Simulation summary

Q: What does r2SCAN+rVV10 give for hexagonal SrP (P-62m, no. 189)?
A: The E_f is -1.26 eV per atom.

Task: estimate the DFT-r2SCAN result for tetragonal Ta2VNi6Ga3 (I4/mmm, no. 139).
Answer: E_f -0.34 eV per atom

Task: estimate the DFT-r2SCAN result for orthorhombic ordered Sc0.2In0.8N (Cmc2_1, no. 36).
Answer: E_f -0.46 eV per atom

Q: What does r2SCAN+rVV10 give for HfTi2Nb6WSe16 (P-6m2)?
A: The E_f is -1.11 eV per atom.

Task: estimate the DFT-r2SCAN result for monoclinic HgSe2S4 (C2, no. 5).
Answer: E_f -0.01 eV per atom

Q: What does r2SCAN+rVV10 give for triclinic RhAu3Sb2 (P1, no. 1)?
A: The E_f is -0.20 eV per atom.

Task: estimate the r2SCAN+U+rVV10 result for monoclinic Bi3Fe2SbO10 (P2_1, no. 4).
Answer: E_f -1.55 eV per atom

Task: estimate the DFT-r2SCAN result for cubic YNiB (P2_13, no. 198) (non-spin-polarized).
Answer: E_f -0.48 eV per atom

Q: What does DFT-r2SCAN give for Tl5PbSi3 (P21/m)?
A: The E_f is 0.03 eV per atom.

Task: estimate the DFT-PBEsol result for LiCa2NiN2 (P42/mnm).
Answer: E_f -0.70 eV per atom

Task: estimate the DFT-r2SCAN result for orthorhombic Sr4CuO5 (Immm, no. 71).
Answer: E_f -2.57 eV per atom

Q: What does DFT-r2SCAN give for hexagonal Mn4BiAs2 (P6_3/mmc, no. 194)?
A: The E_f is -0.28 eV per atom.

Task: estimate the DFT-r2SCAN result for trigonal Nb3N2 (P-31m, no. 162).
Answer: E_f -1.09 eV per atom

Task: estimate the DFT-r2SCAN result for monoclinic SrCoPd (C2/m, no. 12).
Answer: E_f -0.36 eV per atom

Task: estimate the r2SCAN+rVV10 result for tetragonal CuTiSbS4 (P4_122, no. 91).
Answer: E_f -0.84 eV per atom

Task: estimate the DFT-r2SCAN result for tetragonal LaMn2P2 (I4/mmm, no. 139).
Answer: E_f -1.05 eV per atom